Calculated properties

According to r²SCAN+D4, CuLiBrCl [R3m, No. 160] has a formation energy from the elements of -1.2 eV/atom.

According to HSE06, Ga2MgGe2O8 [P21/c, No. 14] has an average volume per atom of 13 Å³ per atom.

According to r²SCAN with spin-orbit coupling, PbICl (lead chloroiodide) [Pnma, No. 62] has a r2SCAN spin splitting at the valence band maximum of 0.000 meV, a r2SCAN Rashba coefficient αR at the valence band maximum of 0.00 eV Å, a CBM spin splitting (r2SCAN) of 0.000 meV, a r²SCAN conduction-band-edge Rashba constant of 0.00 eV Å and a ΔE_valley (VBM, r2SCAN) of 0.000 meV.

Experiment gives GaAs (F-43m) a density of 5.3 g/cm³ (zincblende, 300 K) and a cohesive energy of 3.17 eV per atom (enthalpy of atomisation). At the r²SCAN+rVV10 level, cubic gallium monoarsenide shows a density of 5.34 g/cm3, a decomposition energy ΔEd (compound minus competing phases) of -441 meV/atom and a cohesion energy of 3.49 eV/atom.

In experiments on WO3 (P21/c), the smallest direct gap is 3.5 eV (direct optical gap, photoelectrochemical). According to HSE06, pyrochlore-type tungstia has a computed minimum direct band gap of 4.27 eV.

According to PBEsol, fully quasi-harmonic, Y4Se3S3 [R32] has a direction-averaged CLTE (PBEsol, full QHA, T = 300 K) of 6.3 ppm/°C.

In the lab, CuGaTe2 (chalcopyrite, I-42d) shows a band gap of 1.24 eV (direct). According to HSE06, CuGaTe2 [P-4m2] has a computed minimum direct band gap of 0.73 eV.

According to r²SCAN+rVV10, CsBi2ClF6 [Imm2] has a total magnetic moment per atom of 0.0 μ_B/atom.

At the rev-vdW-DF2 level, IBrCl2 [P-1, No. 2] shows an average volume per atom of 32 Å³ per atom.

According to rev-vdW-DF2, NaHS [R3m] has a total magnetic moment per atom of 0.0 μ_B/atom.

At the r²SCAN+rVV10, for the best-conducting or the mean polarisation level, Ca3PtN [Cmcm] (remark: above a zero of ε1 at 1.88 eV that is too damped to count) shows a lowest plasmon energy ħω_p (highest-conductivity or averaged polarization) of 10.31 eV.

At the r2SCAN level, ReSrN3 [R3c, No. 161] shows a density of 8.10 g/cm3, a decomposition energy ΔEd (compound minus competing phases) of 84 meV/atom and a cohesion energy of 5.35 eV/atom.

According to r2SCAN, Mg2As2O7 [C2] (no spin) has a formation energy from the elements of -2.0 eV/atom.

According to PBEsol, Cu5NiY6Si6 [P-62m, No. 189] has a formation energy from the elements of -0.7 eV/atom.

According to r2SCAN, Ni6NbSc [Pmm2, No. 25] has a density of 8.29 g/cm3, a decomposition energy ΔEd (compound minus competing phases) of 31 meV/atom, a cohesion energy of 5.11 eV/atom and a density of states at the Fermi energy of 0.47 per eV per atom.

At the PBEsol level, SnAuCa [F-43m, No. 216] shows a phonon-limited resistivity along the most conductive direction at 300 K of 31.79 uOhm cm, a resistivity anisotropy ρ_max/ρ_min of 1.00, a Ziman resistivity ρe-ph at T = 77 K of 6.55 uOhm cm, a phonon-limited TCR at 300 K of 0.35 % per K, a τ_Drude(300 K) of 7.8 fs and a DFT-PBEsol intraband plasma frequency of 4.44 eV.